First-principles data

1. orthorhombic Ca₅Sn₂As₆ [Pbam]: r²SCAN+rVV10 band centre from the valence band top (filled shells, As 4p) -2.27 eV
2. triclinic K₂TaI₂Br₄ [P1̄]: r²SCAN+rVV10 band centre from the valence band top (filled shells, Br 4p) -3.72 eV
3. orthorhombic Na₃SrEu₂Bi₃ [Amm2]: r²SCAN+rVV10 band centre from the valence band top (filled shells, Bi 6p) -1.98 eV
4. orthorhombic Ag₈SiTe₆ [Pmn2₁]: r²SCAN+rVV10 band centre from the valence band top (filled shells, Te 5p) -2.89 eV
5. RbNaThBr6 [P-31c]: r²SCAN+rVV10 band centre from the valence band top (filled shells, Br 4p) -0.82 eV
6. trigonal CsNaAsCl₆ [P312]: r²SCAN+rVV10 band centre from the valence band top (filled shells, Cl 3p) -2.13 eV
7. BaPdThTe3 [Cmcm]: r²SCAN+rVV10 band centre from the valence band top (filled shells, Th 5f) -1.72 eV, electrons per atom (filled shells, Te 5s) 1.7, band centre from the valence band top (filled shells, Te 5s) -11.23 eV, electrons per atom (filled shells, Te 5p) 4.7, band centre from the valence band top (filled shells, Te 5p) -2.97 eV
8. tetragonal Rb₂NpS₄ [I4/mmm]: r²SCAN+rVV10 band centre from the valence band top (filled shells, S 3p) -1.84 eV
9. Rb3SbSe3 [P213]: r²SCAN+rVV10 band centre from the valence band top (filled shells, Se 4p) -1.08 eV
10. CuP4Se3Cl [P21/c]: r²SCAN+rVV10 band centre from the valence band top (filled shells, Cl 3p) -2.94 eV
11. monoclinic Be₂Sn₂AsP₃ [C2]: r2SCAN meta-GGA band centre from the valence band top (filled shells, As 4p) -2.89 eV, electrons per atom (filled shells, P 3p) 3.6, band centre from the valence band top (filled shells, P 3p) -3.16 eV
12. monoclinic K₂NaGaBr₄ [P2/m]: r²SCAN+rVV10 band centre from the valence band top (filled shells, Br 4p) -1.97 eV